B1 O5 Sr3 (space group I4/mcm); r²SCAN; wavelength of the dip in R(λ): 720 nm; reflectance at the dip minimum: 2 %